First-principles data

Ta2PtSe6, substitutional W impurity at the Ta site (W_Ta) in a sheet, 1 of 6 replaced
functional: r2SCAN+SOC
remark: doubtful
E_vac − E_F: 5.01 eV